1. Sc2RhB6 in Pbam: r²SCAN states at the Fermi level 0.30 per eV per atom